Computed values

formula  symmetry  case  functional  electronic density of states near the Fermi level (within about 0.2 eV) [states/eV per atom]
AuNi₂InSn₄  P3̄m1  (112̄0)-plane biaxial strain: -0.5%  r²SCAN+SOC  0.395